We ran PBEsol on r²SCAN+rVV10 geometries on a polar o-phase (Pca21) ZrO2 (001) film with 6 layers of metal ions and vacuum on both sides (c-axis polarization, per 27 Å² cell: 1 extra NH2⁻ on the positive side, 1 extra H⁺ on the negative side) (remark: not checked against measurements; sensitive to the arrangement of H) and found that its vacuum level (VL) offset of the +P face with respect to the −P face is -1.31 eV.